According to r2SCAN+rVV10, melt-quenched amorphous 83.7SiO2–16.3Al2O3 (mol%) (remark: a learned potential made the glass) has an average Born effective charge of Al of 2.67 e, an average Born effective charge of O of -1.63 e and an average Born effective charge of Si of 3.18 e.
At the r2SCAN+rVV10 level, melt-quenched amorphous SiO1.063N0.624 (remark: a learned potential made the glass) shows an average Born effective charge of N of -2.11 e, an average Born effective charge of O of -1.77 e and an average Born effective charge of Si of 3.20 e.
At the r2SCAN+rVV10 level, melt-quenched amorphous 38ZnO–35.4SnO2–15.2In2O3–11.4Ga2O3 (mol%) (remark: a learned potential made the glass) shows an average Born effective charge of Ga of 3.02 e, an average Born effective charge of In of 3.30 e, an average Born effective charge of O of -2.08 e, an average Born effective charge of Sn of 3.98 e and an average Born effective charge of Zn of 2.21 e.
At the r2SCAN+rVV10 level, melt-quenched amorphous Al0.56Hf0.33Si0.11O0.688N0.688 (remark: a learned potential made the glass) shows an average Born effective charge of Al of 2.80 e, an average Born effective charge of Hf of 4.38 e, an average Born effective charge of N of -2.65 e, an average Born effective charge of O of -2.24 e and an average Born effective charge of Si of 3.20 e.
At the r2SCAN+rVV10 level, melt-quenched amorphous As44In18S38 (remark: a learned potential made the glass) shows an average Born effective charge of As of 0.46 e, an average Born effective charge of In of 3.39 e and an average Born effective charge of S of -2.15 e.
According to r2SCAN+rVV10, melt-quenched amorphous 80HfO2–8.1Y2O3–11.9TiO2 (mol%) (remark: a learned potential made the glass) has an average Born effective charge of Hf of 5.00 e, an average Born effective charge of O of -2.49 e, an average Born effective charge of Ti of 4.54 e and an average Born effective charge of Y of 3.98 e.
According to r2SCAN+rVV10, melt-quenched amorphous 54La2O3–24Y2O3–22Al2O3 (mol%) (remark: a learned potential made the glass) has an average Born effective charge of Al of 2.66 e, an average Born effective charge of La of 4.02 e, an average Born effective charge of O of -2.42 e and an average Born effective charge of Y of 3.67 e.
At the r2SCAN+rVV10 level, melt-quenched amorphous Si24S76 (remark: a learned potential made the glass) shows an average Born effective charge of S of -0.73 e and an average Born effective charge of Si of 2.33 e.
According to r2SCAN+rVV10, melt-quenched amorphous 22.7In2O3–33.1MgO–23.3SnO2–20.9WO3 (mol%) (remark: a learned potential made the glass) has an average Born effective charge of In of 3.34 e, an average Born effective charge of Mg of 2.21 e, an average Born effective charge of O of -2.05 e, an average Born effective charge of Sn of 4.04 e and an average Born effective charge of W of 5.48 e.
At the r2SCAN+rVV10 level, melt-quenched amorphous Ge25Ga22Te53 (remark: a learned potential made the glass) shows an average Born effective charge of Ga of 2.36 e, an average Born effective charge of Ge of 1.71 e and an average Born effective charge of Te of -1.79 e.
At the r2SCAN+rVV10 level, melt-quenched amorphous 59.2ZnO–18.3In2O3–22.5WO3 (mol%) (remark: a learned potential made the glass) shows an average Born effective charge of In of 3.39 e, an average Born effective charge of O of -2.04 e, an average Born effective charge of W of 5.25 e and an average Born effective charge of Zn of 2.19 e.
According to r2SCAN+rVV10, melt-quenched amorphous Si0.9B0.1O1.418N0.355 (remark: a learned potential made the glass) has an average Born effective charge of B of 2.05 e, an average Born effective charge of N of -1.92 e, an average Born effective charge of O of -1.65 e and an average Born effective charge of Si of 3.14 e.